First-principles data

CrNb₂HfC₄ (C2/m) by MACE-MPA-0 (machine-learned potential) -> arithmetic mean of the Voigt and Reuss shear moduli 159.9 GPa, Young's modulus E in the Hill approximation 400.1 GPa, isotropic Poisson ratio (VRH) 0.251, polycrystalline P-wave velocity 7.420 km/s, transverse wave speed cT in a polycrystalline solid 4.277 km/s, Debye characteristic temperature from elastic data 635.2 K
SnNa₄P₂ (R-3m) by MACE-MPA-0 (machine-learned potential) -> arithmetic mean of the Voigt and Reuss shear moduli 12.74 GPa, Young's modulus E in the Hill approximation 33.00 GPa, second-order elastic constant C11 46.04 GPa, second-order elastic constant C12 16.87 GPa, second-order elastic constant C13 15.24 GPa, second-order elastic constant C33 54.86 GPa
Ti5Nb4Ir (P4/mmm), on the lattice of Ti5Mo4Ir by PET-OMAD-S (machine-learned potential) -> arithmetic mean of the Voigt and Reuss shear moduli 20.88 GPa, Young's modulus E in the Hill approximation 60.29 GPa, second-order elastic constant C11 203.7 GPa, second-order elastic constant C12 189.4 GPa, second-order elastic constant C13 150.7 GPa, second-order elastic constant C33 222.2 GPa
CuCoAl (P-62m) by SevenNet-l3i5 (machine-learned potential) -> arithmetic mean of the Voigt and Reuss shear moduli 38.14 GPa, Young's modulus E in the Hill approximation 104.8 GPa, second-order elastic constant C11 214.1 GPa, second-order elastic constant C12 121.3 GPa, second-order elastic constant C13 93.54 GPa, second-order elastic constant C33 211.7 GPa
O1-NiO2 (P-3m1) by r2SCAN+D3(BJ) -> arithmetic mean of the Voigt and Reuss shear moduli 51.43 GPa, Young's modulus E in the Hill approximation 127.7 GPa, second-order elastic constant C11 387.6 GPa, second-order elastic constant C12 91.08 GPa, second-order elastic constant C13 21.05 GPa
PdMnCo₂ (P4/nmm) by PET-OMat-S (machine-learned potential) -> arithmetic mean of the Voigt and Reuss shear moduli 73.42 GPa, Young's modulus E in the Hill approximation 189.6 GPa, second-order elastic constant C11 215.8 GPa, second-order elastic constant C12 106.1 GPa, second-order elastic constant C13 130.4 GPa, second-order elastic constant C33 198.5 GPa
Cd₃SeTe₂ (C2), on the lattice of Hg3SeTe2 by PBEsol -> arithmetic mean of the Voigt and Reuss shear moduli 18.06 GPa, Young's modulus E in the Hill approximation 48.27 GPa, isotropic Poisson ratio (VRH) 0.336, polycrystalline P-wave velocity 3.347 km/s, transverse wave speed cT in a polycrystalline solid 1.662 km/s, Debye characteristic temperature from elastic data 182.0 K
Al₄NiCo₅Mo₂ (I4/mmm) by PET-OMat-S (machine-learned potential) -> arithmetic mean of the Voigt and Reuss shear moduli 102.0 GPa, Young's modulus E in the Hill approximation 260.1 GPa, second-order elastic constant C11 320.1 GPa, second-order elastic constant C12 103.8 GPa, second-order elastic constant C13 161.4 GPa, second-order elastic constant C33 244.1 GPa
Al₂CdTe₄ (P-42m), on the lattice of ZnAl2Te4 by r2SCAN -> arithmetic mean of the Voigt and Reuss shear moduli 19.13 GPa, Young's modulus E in the Hill approximation 50.28 GPa, second-order elastic constant C11 64.36 GPa, second-order elastic constant C12 44.04 GPa, second-order elastic constant C13 34.09 GPa
PbCa₃Se₄ (Imma) by PET-OMat-S (machine-learned potential) -> arithmetic mean of the Voigt and Reuss shear moduli 29.59 GPa, Young's modulus E in the Hill approximation 73.62 GPa, frequency of the highest optical mode at Γ in the computed cell 193.6 cm^-1, total energy with respect to the P4/mmm-ordered phase -1.079 meV atom⁻¹, isotropic Poisson ratio (VRH) 0.244, polycrystalline P-wave velocity 4.244 km/s
CSe2 (P42/mnm) by r2SCAN+D3(BJ) (remark: doubtful: it relaxed to a cell whose proportions differ from the given one's by over 8%) -> arithmetic mean of the Voigt and Reuss shear moduli 2.24 GPa, Young's modulus E in the Hill approximation 5.93 GPa, isotropic Poisson ratio (VRH) 0.326
VFeGa (I4mm) by PET-OMat-S (machine-learned potential) -> arithmetic mean of the Voigt and Reuss shear moduli 66.85 GPa, Young's modulus E in the Hill approximation 175.1 GPa, second-order elastic constant C11 197.8 GPa, second-order elastic constant C12 118.0 GPa, second-order elastic constant C13 136.6 GPa, second-order elastic constant C33 207.9 GPa
Ga₆Ba₅ (P-6m2) by PET-OMat-S (machine-learned potential) -> arithmetic mean of the Voigt and Reuss shear moduli 14.80 GPa, Young's modulus E in the Hill approximation 37.12 GPa, second-order elastic constant C11 45.38 GPa, second-order elastic constant C12 10.97 GPa, second-order elastic constant C13 15.70 GPa, second-order elastic constant C33 52.88 GPa
Co₂Fe₂Mn₃ (Cm) by PET-OMat-S (machine-learned potential) -> arithmetic mean of the Voigt and Reuss shear moduli 74.81 GPa, Young's modulus E in the Hill approximation 194.6 GPa, isotropic Poisson ratio (VRH) 0.300, polycrystalline P-wave velocity 5.613 km/s, transverse wave speed cT in a polycrystalline solid 2.999 km/s, Debye characteristic temperature from elastic data 445.1 K
AuPdV₂S₄ (P-31m) by PET-MAD-S 1.6 (machine-learned potential) -> arithmetic mean of the Voigt and Reuss shear moduli 51.65 GPa, Young's modulus E in the Hill approximation 134.9 GPa, frequency of the highest optical mode at Γ in the computed cell 500.0 cm^-1, total energy with respect to the P-3m1-ordered phase -2.481 meV atom⁻¹, isotropic Poisson ratio (VRH) 0.306, polycrystalline P-wave velocity 5.231 km/s
HgZnSi₂P₄ (I-4) by PET-OMat-S (machine-learned potential) -> arithmetic mean of the Voigt and Reuss shear moduli 46.32 GPa, Young's modulus E in the Hill approximation 116.1 GPa, second-order elastic constant C11 122.0 GPa, second-order elastic constant C12 55.19 GPa, second-order elastic constant C13 58.96 GPa, second-order elastic constant C33 115.8 GPa